Computed values

At the r2SCAN+rVV10 level, L12 ScRh3(111) on a monoclinic CaGa4O7(100) substrate (remark: this method failed a lab check: work of separation) shows a work of separation of 2.66 J/m².